Calculated properties

Crystal; Space group; System; Method; Result
trigonal Sc2Ge2Se2S3; P3m1; -1% biaxial strain parallel to (0001); DFT (LDA); "energy difference ΔE with respect to the unstrained lattice 1.778 meV per atom; mean biaxial stress (tension positive) -1.411 GPa"
trigonal YAl3N4; P3m1; -; DFT-PBEsol; "mass density 3.873 g/cc; average nearest-neighbour interatomic distance 1.929 angstrom; cell length a 3.250 angstrom; cell parameter along the c axis 21.18 angstrom; mean distance between the yttrium site and the 4 closest atoms 2.167 angstrom"